Computed values

formula  symmetry  case  theory  surface formation energy [J/m2]
Ta5Nb6Pd  Immm  (001) surface plane, thickness t = 6.9 Å  MACE-MPA-0 (machine-learned potential)  2.37
NaCrSe2  R3m  (11-20) surface plane, thickness t = 9.3 Å  GGA-PBEsol  0.74